r²SCAN run on W4Hf9S (space group P63/mmc, hexagonal) finished: hyperbolic window width ΔE = 0.00 eV, CIELAB chroma C*ab = 5, perceptual lightness L* = 78.3, CIE a* = 0.00, b* value = 5, lowest principal plasma energy = 1.95 eV
r²SCAN run on hexagonal hafnium diboride finished: hyperbolic window width ΔE = 0.00 eV, CIELAB chroma C*ab = 2, perceptual lightness L* = 77, CIE a* = 1, b* value = 0.5, lowest principal plasma energy = 4.67 eV